Zn2SiO4-III was studied in r2SCANh, where its theoretical energy band gap equals 4.36 eV. Experimentally, Zn2SiO4 (willemite, R-3) has a band gap of 5.4 eV. Within r²SCAN, rhombohedral Sc4SeS2 [R-3m, no. 166] is found to have a volumetric mass density of 3.87 g/cm^3, a ΔE vs. competing phases of 33 meV atom⁻¹, a crystal binding energy relative to isolated atoms of 5.23 eV/atom and a DOS at the Fermi level of 0.46 per eV per atom.